Calculated properties

| crystal | space group | case | functional | remark | result | lab value |
|---|---|---|---|---|---|---|
| orthorhombic Fe<sub>2</sub>PdAl<sub>2</sub>B<sub>2</sub> | No. 65 | neutral boron vacancy (V<sub>B</sub>), 35-atom supercell | HSE06 | doubtful | net spin magnetic moment per cell 18.1 μB | - |
| hexagonal MoRu<sub>5</sub> | No. 187 | substitutional tungsten impurity at the molybdenum site (W<sub>Mo</sub>), with 25% tungsten | r2SCAN | doubtful: differences from other cells or methods may come from unequal k-meshes, smearings or other settings | cell parameter a 2.722 angstrom; unit cell dimension c 25.92 angstrom | - |
| HgZn2Se3 | Cc | - | DD-r2SCANH | - | calculated largest energy gap near the Fermi level 1.632 eV; calculated HOMO-LUMO energy gap ΔE<sub>HL</sub> 1.632 eV | - |
| δ-Al<sub>3</sub>Ni<sub>2</sub> | No. 164 | substitutional mercury impurity at the aluminum site (Hg<sub>Al</sub>) (11-fold site), sublattice concentration 1/18 | r2SCAN | - | substitutional energy 1.8 eV | - |
| AgZn2GaSe4 | Pm | S substituting for Se (next to 1 Ga and 3 Zn), 1 in 16 | LDA | doubtful: it includes the strain energy of another functional's geometry | substitutional energy -0.3 eV | - |
| monoclinic Sr<sub>4</sub>Li<sub>4</sub>Cu<sub>3</sub>AgO<sub>8</sub> | No. 6 | - | r2SCAN | - | CBM effective mass 1.16 m0 | - |
| tetragonal CdSe | No. 136 | (001) slab, 4.3 Å thick film | HSEsol | doubtful: it includes the strain energy of another functional's geometry | surface energy γ 0.3 J m-2 | - |
| LuZnSn<sub>2</sub> | - | slab cut parallel to the (100) plane, thickness ≈ 8 Å | PBEsol | - | calculated energy gap 0.0 eV | - |
| monoclinic PbTiO<sub>3</sub> | No. 12 | - | SevenNet-0 (machine-learned potential) | - | enthalpy of formation -2.3 eV atom⁻¹ | PbTiO3 (macedonite, P4mm): formation enthalpy = -1198.7 kJ/mol, or -2.4847 eV/atom (298.15 K) |
| monoclinic ordered Si<sub>0.5</sub>Sn<sub>0.5</sub> | No. 6 | substitutional bismuth impurity at the tin site (Bi<sub>Sn</sub>) (site 3 of 6), sublattice concentration 1/12 | HSE06 | - | calculated HOMO-LUMO energy gap ΔE<sub>HL</sub> 0.000 eV | - |
| MnNiCu2 | I4/mmm | (100) surface, 3.5 Å film | HSE12s | - | calculated energy gap 0.0 eV | - |
| orthorhombic Mg<sub>2</sub>Si | No. 62 | (001) slab, 12.0 Å thick film | HSE06 | - | density of electronic states g(E) within roughly 0.2 eV on either side of the Fermi level 0.115 states/eV per atom | - |
| orthorhombic Rb<sub>2</sub>Mn<sub>3</sub>Se<sub>4</sub> | No. 72 | neutral manganese vacancy (V<sub>Mn</sub>) (site 1 of 2), 36-atom supercell, referenced to the pure elements | MACE-MPA-0 (machine-learned potential) | not the ground state | formation energy E<sub>f</sub> 0.8 eV | - |
| tetragonal Hf<sub>4</sub>TaMo<sub>3</sub>Nb<sub>4</sub> | No. 107 | - | PBEsol | - | V/N 18 Å³ per atom | - |
| rhombohedral HfSn<sub>2</sub>Se<sub>6</sub> | No. 148 | substitutional tellurium impurity at the selenium site (Te<sub>Se</sub>), sublattice concentration 1/24 | rVV10 | - | density of electronic states g(E) within roughly 0.4 eV on either side of the Fermi level 0.385 states/eV per atom | - |
| triclinic LiSnPbCl<sub>5</sub> | No. 1 | - | PBEsol | - | V/N 28 Å³ per atom | - |